According to rVV10, CaSr2Br6 (R-3m, rhombohedral) has an elastic stiffness coefficient c13 of 12.12 GPa, an elastic stiffness coefficient c33 of 19.12 GPa, an elastic stiffness coefficient c44 of 7.08 GPa and a Poisson's ratio (Voigt–Reuss–Hill average) of 0.299.